reaction SiI₂N(CH₃)₂* → N(CH₃)₂* + SiI₂* on Si/Ti-terminated C54-TiSi₂(131) (axes a < b < c) by harmonic transition-state theory on RPBE//rev-vdW-DF2 (remark: an adsorbate has partly split; further bonds break past the saddle) => decadic logarithm of the forward rate coefficient in s⁻¹ at 200 °C 8.6, decadic logarithm of the forward rate coefficient in s⁻¹ at 300 °C 9.6, decadic logarithm of the forward rate coefficient in s⁻¹ at 400 °C 10.2
reaction Ru(tmm)(CO)3* → Ru(CH2C(CH)CH2)(CO)3* + H* on Ru(10-15) precovered with 11.8 H per nm², 1.69 nm² cell, tmm: trimethylenemethane by harmonic transition-state theory on optB88-vdW//rev-vdW-DF2 (remark: the same calculation in rev-vdW-DF2 missed its lab check on clean surfaces' barriers; a ligand is bound by another atom than usual; may be too fast, as any rise to the separated fragments isn't counted) => decadic logarithm of the forward rate coefficient in s⁻¹ at 200 °C 1.8, decadic logarithm of the forward rate coefficient in s⁻¹ at 300 °C 3.7, decadic logarithm of the forward rate coefficient in s⁻¹ at 400 °C 5.1
reaction SiCl* + H* → HCl* + Si* on Rh(100) by harmonic transition-state theory on optB88-vdW//rev-vdW-DF2 (remark: the same calculation in rev-vdW-DF2 missed its lab check on barriers; the path's real top is probably higher; probably too high; only an estimate, as no saddle converged; a reactant or product has no intact minimum) => lg(k_f/s⁻¹) at 200 °C, site-normalised, unit coverages -4.8, lg(k_f/s⁻¹) at 300 °C, site-normalised, unit coverages -1.4, lg(k_f/s⁻¹) at 400 °C, site-normalised, unit coverages 1.0
the reaction SiH3CH3* → SiH2CH3* + H* on Ni/Si-terminated NiSi(111) precovered with 6.9 Cl per nm², 1.16 nm² cell by harmonic transition-state theory on optB88-vdW//rev-vdW-DF2 (remark: the same calculation in rev-vdW-DF2 missed its lab check on clean surfaces' barriers; the saddle has no imaginary mode on a rigid slab; the surface itself rearranges) => decadic logarithm of the forward rate coefficient in s⁻¹ at 200 °C 6.0, decadic logarithm of the forward rate coefficient in s⁻¹ at 300 °C 7.0, decadic logarithm of the forward rate coefficient in s⁻¹ at 400 °C 7.7
AlF₂I* → AlFI* + F* on the Al-terminated NiAl(100) surface by harmonic transition-state theory on r²SCAN+rVV10//rev-vdW-DF2 (remark: the same calculation in rev-vdW-DF2 missed its lab check on barriers) => decadic logarithm of the forward rate coefficient in s⁻¹ at 200 °C 6.5, decadic logarithm of the forward rate coefficient in s⁻¹ at 300 °C 7.6, decadic logarithm of the forward rate coefficient in s⁻¹ at 400 °C 8.5, base-10 logarithm of the per-site reverse rate constant in s⁻¹ at 300 °C and unit coverages 9.0, reactive sticking coefficient at 300 °C (log10) 0.0
reaction Al(CH3CH(CH2)CH3)(Cp)* → Al(Cp)* + CH3CH(CH2)CH3* on Al-terminated D023-ZrAl3(110) by harmonic transition-state theory on r²SCAN+rVV10//rev-vdW-DF2 (remark: the same calculation in rev-vdW-DF2 missed its lab check on barriers; no saddle, as the path falls straight to the products) => decadic logarithm of the forward rate coefficient in s⁻¹ at 200 °C 12.0, decadic logarithm of the forward rate coefficient in s⁻¹ at 300 °C 12.1, decadic logarithm of the forward rate coefficient in s⁻¹ at 400 °C 12.2, base-10 logarithm of the per-site reverse rate constant in s⁻¹ at 300 °C and unit coverages 10.2
the reaction SiHC(CH3)(NCH3)2* → SiC(CH3)(NCH3)2* + H* on Co(0001) by harmonic transition-state theory on rev-vdW-DF2 (remark: this method missed its lab check on barriers) => decadic logarithm of the forward rate coefficient in s⁻¹ at 200 °C 12.8, decadic logarithm of the forward rate coefficient in s⁻¹ at 300 °C 12.9, decadic logarithm of the forward rate coefficient in s⁻¹ at 400 °C 12.9, base-10 logarithm of the per-site reverse rate constant in s⁻¹ at 300 °C and unit coverages 5.2
Al(CH₃)₃_ad → Al(CH₃)₂_ad + CH₃_ad on F-precovered Al₃Ti(110) (Al-term., 15.0 F_ad/nm²), 1.4 nm² surface supercell by harmonic transition-state theory on optB88-vdW//rev-vdW-DF2 (remark: the same calculation in rev-vdW-DF2 missed its lab check on clean surfaces' barriers; the surface itself rearranges; the layer has a lower arrangement that the search missed; the saddle has no imaginary mode on a rigid slab; may include a further rebuilding of the surface; the saddle is mainly another motion than the bond's breaking) => decadic logarithm of the forward rate coefficient in s⁻¹ at 200 °C 5.2, decadic logarithm of the forward rate coefficient in s⁻¹ at 300 °C 6.3, decadic logarithm of the forward rate coefficient in s⁻¹ at 400 °C 7.0
the reaction MoH2Cp2* → MoHCp2* + H* on Si-terminated tetragonal MoSi2(112) precovered with 4.8 CH3 per nm², 1.65 nm² cell by harmonic transition-state theory on optB88-vdW//rev-vdW-DF2 (remark: the same calculation in rev-vdW-DF2 missed its lab check on clean surfaces' barriers; the surface itself rearranges; the layer rearranges into a higher form than its reference, and a lower one may exist; may be too fast, as any rise to the separated fragments isn't counted) => decadic logarithm of the forward rate coefficient in s⁻¹ at 200 °C 2.3, decadic logarithm of the forward rate coefficient in s⁻¹ at 300 °C 4.1, decadic logarithm of the forward rate coefficient in s⁻¹ at 400 °C 5.3, log10 of the reactive sticking coefficient at 300 °C, neglecting site blocking by the layer -8.2
reaction MoH2Cp2* → MoH2(cyclo[CCHCHCHCH])(Cp)* + H* on Mo(110) precovered with 6.8 O per nm², 1.75 nm² surface supercell by harmonic transition-state theory on optB88-vdW//rev-vdW-DF2 (remark: the same calculation in rev-vdW-DF2 missed its lab check on clean surfaces' barriers; an adsorbate's ring lies on the surface, and has nearly left its metal; may be too fast, as any rise to the separated fragments isn't counted) => decadic logarithm of the forward rate coefficient in s⁻¹ at 200 °C 0.4, decadic logarithm of the forward rate coefficient in s⁻¹ at 300 °C 2.6, decadic logarithm of the forward rate coefficient in s⁻¹ at 400 °C 4.2
reaction Al(CH3CH(CH2)CH3)3* → Al(CH3CH(CH2)CH3)2* + CH3CH(CH2)CH3* on Al-terminated RuAl(100) precovered with 1.9 CH3CH(CH2)CH3 per nm², 1.61 nm² surface supercell by harmonic transition-state theory on RPBE//rev-vdW-DF2 (remark: may be too fast, as any rise to the separated fragments isn't counted; the reactant is unbound in this method, so this means little) => decadic logarithm of the forward rate coefficient in s⁻¹ at 200 °C 7.1, decadic logarithm of the forward rate coefficient in s⁻¹ at 300 °C 8.2, decadic logarithm of the forward rate coefficient in s⁻¹ at 400 °C 9.0
reaction Ir(MeCp)(cod)* → Ir(cyclo[CCH2CH2CHCHCH2CH2CH])(MeCp)* + H* on Ir(100), cod: 1,5-cyclooctadiene by harmonic transition-state theory on r²SCAN+rVV10//rev-vdW-DF2 (remark: the same calculation in rev-vdW-DF2 missed its lab check on barriers) => decadic logarithm of the forward rate coefficient in s⁻¹ at 200 °C 8.7, decadic logarithm of the forward rate coefficient in s⁻¹ at 300 °C 9.5, decadic logarithm of the forward rate coefficient in s⁻¹ at 400 °C 10.1, reactive sticking coefficient at 300 °C (log10) 0.0
Al(CH₃)₂Cl₂* → Al(CH₃)₂Cl* + Cl*, Al/Cu-terminated θ-CuAl₂(101) by harmonic transition-state theory on RPBE//rev-vdW-DF2 => decadic logarithm of the forward rate coefficient in s⁻¹ at 200 °C 9.0, decadic logarithm of the forward rate coefficient in s⁻¹ at 300 °C 9.6, decadic logarithm of the forward rate coefficient in s⁻¹ at 400 °C 10.0, base-10 logarithm of the per-site reverse rate constant in s⁻¹ at 300 °C and unit coverages 7.0
reaction W(cyclo[CCHCHCHCH])(Cp)* → W(Cp)* + cyclo[CCHCHCHCH]* on W(110) by harmonic transition-state theory on optB88-vdW//rev-vdW-DF2 (remark: the same calculation in rev-vdW-DF2 missed its lab check on barriers; an adsorbate's ring lies on the surface, and has nearly left its metal) => decadic logarithm of the forward rate coefficient in s⁻¹ at 200 °C 3.2, decadic logarithm of the forward rate coefficient in s⁻¹ at 300 °C 4.9, decadic logarithm of the forward rate coefficient in s⁻¹ at 400 °C 6.1
Al(CH₃)₃_ad → Al(CH₃)₂_ad + CH₃_ad on Cl-precovered Al₃Ta(110) (Al-term., 8.6 Cl_ad/nm²), 1.4 nm² surface supercell by harmonic transition-state theory on optB88-vdW//rev-vdW-DF2 (remark: the same calculation in rev-vdW-DF2 missed its lab check on clean surfaces' barriers; the surface itself rearranges; the layer rearranges into a lower form than its reference; the layer has a lower arrangement that the search missed; counts from the reactant's rearranged layer; the top may be too high, as its layer is in a higher form than the reactant's; may include a further rebuilding of the surface; only an estimate, as no saddle converged) => decadic logarithm of the forward rate coefficient in s⁻¹ at 200 °C 2.3, decadic logarithm of the forward rate coefficient in s⁻¹ at 300 °C 3.8, decadic logarithm of the forward rate coefficient in s⁻¹ at 400 °C 4.9
the reaction cyclo[C(CH3)(SiCl)CHCHCHCH]* → (MeCp)* + SiCl* on Si-terminated HfSi(210) (axes b < c < a) by harmonic transition-state theory on rev-vdW-DF2 (remark: this method missed its lab check on barriers; a lower path, on which other bonds change too, may exist) => decadic logarithm of the forward rate coefficient in s⁻¹ at 200 °C 6.4, decadic logarithm of the forward rate coefficient in s⁻¹ at 300 °C 7.6, decadic logarithm of the forward rate coefficient in s⁻¹ at 400 °C 8.4, base-10 logarithm of the per-site reverse rate constant in s⁻¹ at 300 °C and unit coverages 4.2